Calculations on tetragonal Cs2FeBrF6 (space group No. 139) (-2.4% [110] uniaxial strain) with r2SCAN yield a mean transverse strain of 0.404 %.

With HSE06, we obtain for tetragonal AlGeTaO6 (space group No. 102) (+1% [001] uniaxial strain) a mean transverse strain of -0.302 %.

Calculations on tetragonal ZrTiO4 (space group No. 113) (+1% [001] uniaxial strain) with PBEsol yield a mean transverse strain of -0.340 %.

With HSE06, we obtain for tetragonal CaAg2GeS4 (space group No. 121) (-0.5% [001] uniaxial strain) a mean transverse strain of 0.118 %.

Calculations on rhombohedral In2S2Te (space group No. 160) (-2.25% [0001] uniaxial strain) with r²SCAN+D3(BJ) yield a mean transverse strain of 0.391 %.

With HSE06, we obtain for tetragonal NaLiBeGeSe4 (space group No. 82) (+1% [001] uniaxial strain) a mean transverse strain of -0.341 %.

Calculations on rhombohedral RuZrNbN2 (space group No. 160) (-3% [0001] uniaxial strain) with r2SCAN yield a mean transverse strain of 0.804 %.

Calculations on SrAg3Al2 (space group P6/mmm) (+1.5% uniaxial strain along [0001]) with r2SCAN yield a mean transverse strain of -0.516 %.

Calculations on tetragonal GdTe2 (space group No. 129) (+2% [001] uniaxial strain) with PBEsol yield a mean transverse strain of -0.391 %.

Calculations on hexagonal WNiP (space group No. 189) (-2.4% [0001] uniaxial strain) with r2SCAN yield a mean transverse strain of 0.851 %.

With PBEsol, we obtain for Hf5Mn4Cu (space group P4/mmm) (+1.2% uniaxial strain along [110]) a mean transverse strain of -0.430 %.

Calculations on MgLuPd4In2 (space group R-3m) (-0.75% uniaxial strain along [0001]) with r2SCAN yield a mean transverse strain of 0.205 %.

With HSE06, we obtain for tetragonal Cu2GaAlS4 (space group No. 82) (+1.5% [110] uniaxial strain) a mean transverse strain of -0.422 %.

Calculations on tetragonal PdCuSn4 (space group No. 123) (+1.5% [001] uniaxial strain) with r2SCAN yield a mean transverse strain of -0.538 %.

Calculations on rhombohedral Pd6Se (space group No. 166) (+1% [1-100] uniaxial strain) with r2SCAN yield a mean transverse strain of -0.482 %.

Calculations on rhombohedral In7P2As3Sb2 (space group No. 160) (+1.5% [0001] uniaxial strain) with r2SCAN yield a mean transverse strain of -0.333 %.